Compound, Space group, Case, Functional, Remark, Result
Ti₃O₃N₂, Cmcm, -, DFT-r2SCAN, -, convex hull distance ΔE_hull 14 meV/atom; atomisation energy per atom 6.62 eV/atom; crystal density 3.99 g/cm^3
inverse spinel magnesium gallate, Imma, "missing oxygen atom, 8i position, fractional coordinates 0.24, 0.25, 0.0", r2SCAN with HSE06 band edges, further charges may be stable, free-to-bound emission linewidth at 300 K (hole capture in charge state +1) 0.70 eV
rhombohedral K₂Sn₂O₃ (011̄5), -, "outermost layer a half-occupied layer of KO, subsurface Sn, from the bulk band edges", DFT-HSE06, -, electron affinity (EA) 1.8 eV
titanium dibromide (101̄3), P3̄m1, "outermost layer Br, subsurface Br, Ti and Br", r2SCAN+U+rVV10, -, calculated band gap energy at the crystal face 1.95 eV